Formula, Symmetry, Case, Method, Remark, Result
Cu₂BeGeTe₄, I4̄, -, r2SCAN+rVV10, -, "lattice contribution to the thermal conductivity at 300 K, maximized over direction (Boltzmann equation, r2SCAN functional) 12.92 W/m·K"
Mg₂RuO₄, Fd3̄m, temperature: 300, r²SCAN, -, "lattice contribution to the thermal conductivity at 300 K, maximized over direction (Boltzmann equation, r2SCAN functional) 9.84 W/m·K; r2SCAN-BTE orientationally averaged lattice thermal conductivity at 300 K in the isotopically pure limit 10.02 W/m·K; four-phonon contribution to the total scattering rate of heat-carrying phonons at 300 K (BTE, r2SCAN) 14.7 %; cutoff MFP giving half of the total lattice thermal conductivity at 300 K by the BTE with the r2SCAN meta-GGA 17.1 nm; κ_L along a at 300 K (BTE, r2SCAN) 9.84 W/m·K; phonon thermal conductivity along b at 300 K from r²SCAN Boltzmann transport calculations 9.84 W/m·K"
CsSn₂GeSb₃, Pnma, temperature: 300, r²SCAN, -, "lattice contribution to the thermal conductivity at 300 K, maximized over direction (Boltzmann equation, r2SCAN functional) 1.85 W/m·K; r2SCAN-BTE orientationally averaged lattice thermal conductivity at 300 K in the isotopically pure limit 0.85 W/m·K; four-phonon contribution to the total scattering rate of heat-carrying phonons at 300 K (BTE, r2SCAN) 15.4 %; cutoff MFP giving half of the total lattice thermal conductivity at 300 K by the BTE with the r2SCAN meta-GGA 10.1 nm; κ_L along a at 300 K (BTE, r2SCAN) 0.45 W/m·K; phonon thermal conductivity along b at 300 K from r²SCAN Boltzmann transport calculations 1.85 W/m·K"
GdSbSiO₆, P312, temperature: 300, r²SCAN, without scattering by spins, "lattice contribution to the thermal conductivity at 300 K, maximized over direction (Boltzmann equation, r2SCAN functional) 11.47 W/m·K; r2SCAN-BTE orientationally averaged lattice thermal conductivity at 300 K in the isotopically pure limit 10.86 W/m·K; κ_L along a at 300 K (BTE, r2SCAN) 11.47 W/m·K; phonon thermal conductivity along b at 300 K from r²SCAN Boltzmann transport calculations 11.47 W/m·K; lattice thermal conductivity along the c axis at 300 K (BTE, r2SCAN) 9.23 W/m·K"